Tb2Pd5Ge2 [C2/m, no. 12], slab: large by RPBE (remark: −0.57 eV on another face) => RPBE adsorption energy difference ΔE_O − ΔE_CO -0.035 eV
Pd21Ge8 [I41/a] by RPBE (remark: +2.23 eV and +2.44 eV on other faces) => RPBE adsorption energy difference ΔE_O − ΔE_CO 2.45 eV
Cu19Sn16 [P1, no. 1] by RPBE (remark: +1.09 eV and +1.72 eV on other faces) => RPBE adsorption energy difference ΔE_O − ΔE_CO 1.19 eV
Pr2Sn3Bi [Cmmm, no. 65] by RPBE (remark: −0.63 eV on another face) => RPBE adsorption energy difference ΔE_O − ΔE_CO -0.09 eV